(11-20)-oriented rhombohedral LaCuO3 surface, 8.2 Å film
functional: LDA
remark: doubtful: it includes the strain energy of another functional's geometry
surface energy: 1.31 J/m2

(001)-oriented ordered Ge0.5Sn0.5O2 surface in No. 14, 5.1 Å film
functional: PBE+D3
remark: doubtful: it includes the strain energy of another functional's geometry
surface energy: 1.45 J/m2

(010)-oriented monoclinic zirconium oxide surface, 10.4 Å film
functional: rigid-ion Morse (force field)
surface energy: 3.87 J/m2
experiment: ZrO2 (monoclinic, P21/c): mean surface energy 2.9 J/m² (surface enthalpy, hydrated surface, averaged over facets, calorimetry on nanoparticles)

NbNiSi in F-43m, (110) surface, 6.0 Å film
functional: WC
remark: doubtful: it includes the strain energy of another functional's geometry
surface energy: 2.22 J/m2